- amorphous SiO2 with one OH group to six Si (modelled as Si36O75H6), reaction Si-O + H2S → Si-SH + H-O of one molecule with one Si-O bond, mean over 3 typical bonds: r2SCAN+rVV10 (remark: barely checked against measurements; the glass is a bond-switching model; probably about 0.2 eV too low, to judge by coupled cluster on molecules; at some sites the attacked bond doesn't fully break) saddle-point energy (isolated molecule + pristine glass taken as zero) 2.21 eV, energy barrier relative to the most stable pre-reaction complex at the bond 2.36 eV
- organosilicate glass (SiCOH) with CH2 as a quarter of its bridges (modelled as Si32C16O48H32), reaction Si-C + CH3OH → Si-OCH3 + H-C of one molecule with one Si-C bond, at one 1.88 Å bond picked as typical, with the attacked Si bonded to 2 O and 2 C, and the leaving C to 2 H and 2 Si at angles of 107°, 108° and 118° to the bond: PBE0-D3(BJ) on r2SCAN+rVV10 geometries (remark: barely checked against measurements; the glass is a bond-switching model; probably about 0.2 eV too low, to judge by coupled cluster on molecules) saddle-point energy (isolated molecule + pristine glass taken as zero) 1.96 eV, energy barrier relative to the most stable pre-reaction complex at the bond 2.53 eV
- α-cristobalite SiO2(101) with 4.9 single Si-OH groups per nm², reaction O-Ni(dmamp)* + H2O → O-Ni(OH)* + Hdmamp (co-reactant's ligand exchange; following O-H* + Ni(dmamp)2 → O-Ni(dmamp)* + Hdmamp; the grafted Ni is bonded to one O and one OH of the surface; dmamp = 1-dimethylamino-2-methyl-2-propoxo), in-plane supercell area 1.63 nm²: r2SCAN+rVV10 (remark: this method missed its lab check on barriers; a lower path may exist; a spin crossing wasn't calculated; its electronic state is in doubt; the reference surface isn't in its lowest form; the reference surface relaxed to a lower form) apparent barrier referenced to separated reactants -0.04 eV
- borosilicate glass with an atomic ratio B:Si = 4:15 (modeled as Si30B8O72), reaction B-O + H2 → B-H + H-O of one molecule with one B-O bond, averaged over 3 representative bonds: PBE0-D3(BJ) on r2SCAN+rVV10 geometries (remark: barely checked against measurements; the glass is a bond-switching model; probably about 0.2 eV too low, to judge by coupled cluster on molecules; at some sites the attacked bond doesn't fully break) saddle-point energy (isolated molecule + pristine glass taken as zero) 2.00 eV, energy barrier relative to the most stable pre-reaction complex at the bond 1.90 eV
- a-Si4O5N2, reaction Si-O + HBr → Si-Br + H-O of one molecule with one Si-O bond, local geometry of one site picked for low-energy transition and final states: 1.64 Å bond from the attacked Si (3 O and 1 N ligands) to the leaving O (bound to 2 Si, 94° apart): rev-vdW-DF2 on r2SCAN+rVV10 geometries (remark: barely checked against measurements; a learned potential made the glass; probably about 0.2 eV too low, to judge by coupled cluster on molecules) saddle-point energy (isolated molecule + pristine glass taken as zero) 0.00 eV, energy barrier relative to the most stable pre-reaction complex at the bond 0.38 eV
- SiOₓ (amorphous, x = 1.75, cell formula Si40O70), reaction Si-O + H2 → Si-H + H-O of one molecule with one Si-O bond, lowest located in a site search for this bond type: r2SCAN on r2SCAN+rVV10 geometries (remark: barely checked against measurements; the glass is a bond-switching model; probably about 0.2 eV too low, to judge by coupled cluster on molecules) saddle-point energy (isolated molecule + pristine glass taken as zero) 1.91 eV
- a-GeS2, reaction S-S + H2 → S-H + H-S of one molecule with one S-S bond, averaged over 2 representative bonds: r2SCAN on r2SCAN+rVV10 geometries (remark: barely checked against measurements; a learned potential made the glass; probably about 0.2 eV too low, to judge by coupled cluster on molecules; many such bonds gave no path; at some sites it includes a lasting rearrangement of the glass) saddle-point energy (isolated molecule + pristine glass taken as zero) 2.14 eV
- amorphous HfAl2O5, reaction Hf-O + H2 → Hf-H + H-O of one molecule with one Hf-O bond, at one 1.93 Å bond picked for a low transition state, with the attacked Hf bonded to 7 O, and the leaving O to 2 Hf at an angle of 150° to the bond: r2SCAN on r2SCAN+rVV10 geometries (remark: barely checked against measurements; a learned potential made the glass; probably about 0.2 eV too low, to judge by coupled cluster on molecules; the search is unsure in glasses with a metal; the attacked bond doesn't fully break) saddle-point energy (isolated molecule + pristine glass taken as zero) 1.52 eV, energy barrier relative to the most stable pre-reaction complex at the bond 0.85 eV